Calculations on MgMnSTe (Pmc2₁) with HSE06 yield an atomic volume of 27 Å³ per atom.